Crystal  Symmetry  Case  Functional  Remark  Result  experiment
trirutile NiTa2O6  -  substitutional cadmium impurity at the nickel site (Cd(Ni)), 1 of 4 replaced  HSE06  doubtful: it includes the strain energy of another functional's geometry  substitution energy 1.17 eV  -
intermetallic Ta2Mo3  No. 123  -  r2SCAN+SOC  -  density of states within about 0.2 eV of the Fermi level 0.532 states/eV per atom  -
2H-CrS2  P63/mmc  Al substituting for Cr, 1 in 8  rVV10  -  net spin moment of the cell 2.949 μB; largest spin moment on one atom 0.978 μB  -
(100) SrCuSF surface  No. 129  5.8 Å thick layer  r2SCAN  -  electron affinity 2.40 eV  -
Mg2AgAlTe4  I-42m  Cd substituting for Al, 1 in 5  r2SCAN  -  substitution energy 1.27 eV  -
cubic BaSi2  -  -  HSE06  doubtful: it includes the strain energy of another functional's geometry  formation energy -0.39 eV per atom  BaSi2 (Pnma): formation enthalpy = -36.6 kcal/mol, or -0.529 eV/atom (298 K)
TiWN2  P3m1  neutral N vacancy (next to 4 W), 32-atom cell  r2SCAN  -  mean outward shift of the defect site's first shell of neighbours -0.091 Å; largest shift of a host atom 0.119 Å  -
IrGe (iridium germanide)  No. 62  -  r2SCAN  -  density of states within about 0.2 eV of the Fermi level 0.524 states/eV per atom  -
Li2VGeO5  No. 129  -  PBEsol+U  -  largest spin moment on one atom 1.022 μB  -
Sc2Se3 (scandium selenide)  No. 166  2D form, 2L  HSE06+D3  -  cleavage energy 0.23 J/m²  -
intermetallic MnPd9Au2  No. 123  substitutional silver impurity at the gold site (Ag(Au)), 1 of 4 replaced  PBEsol  -  density of states within about 0.4 eV of the Fermi level 1.075 states/eV per atom; spin polarisation near the Fermi level 5.34 %; largest spin moment on one atom 3.919 μB  -
cubic SnO2  No. 205  substitutional lutetium impurity at the tin site (Lu(Sn)), 1 of 8 replaced  r2SCAN  -  net spin moment of the cell 1 μB; largest spin moment on one atom 0.082 μB  -